{"formula": "CdHgTe2", "sg": "P3m1, No. 156", "case": "Au_Hg defect, 1 out of 9", "xc": "DFT (r2SCAN)", "lattice parameter along the a axis [angstrom]": 4.620, "lattice constant c [angstrom]": 7.587, "average distance from the dopant site to its 4 nearest neighbors [angstrom]": 2.730, "change in average atomic volume [%]": -1.099}